{"compound": "Ag1 As1 Cl6 Cs1 Rb1", "space_group": "F-43m", "method": "MACE-MPA-0 (machine-learned potential)", "cell volume per atom [Å³/atom]": 29.4}
{"compound": "In2TeS", "space_group": "R-3m", "method": "PET-OMat-S (machine-learned potential)", "cell volume per atom [Å³/atom]": 26.9}